uncovered monoclinic HfO2 (-111), etch step *Hf + *OH + HBr(g) → *Hf-Br + H2O(g) (HBr turning OH into H2O; once the site has reacted with 1 HBr), 1.31 nm² supercell by r²SCAN+rVV10 (remark: other bonds change too) => length of the Hf–Br bond formed in the reaction, in the product geometry 2.70 Å